DFT results

CoSbS (P213), -2.4% biaxial strain in the (001) plane / PBEsol (remark: without LO-TO splitting) / ω_max(Γ) 372 cm^-1
Ga₃PSb₂ (Imm2) / PBE (remark: without LO-TO splitting) / ω_max(Γ) 330 cm^-1
NiAl2 (P-3m1) / r2SCAN (remark: without LO-TO splitting) / ω_max(Γ) 371 cm^-1
1T-tantalum diselenide (P3̄m1), -2% isotropic strain within the (0001) plane / rev-vdW-DF2 (remark: without LO-TO splitting) / ω_max(Γ) 270 cm^-1